At the PBE level, alpha-MnTe (P63/mmc) shows a magnetization M of 0.00 μB per atom.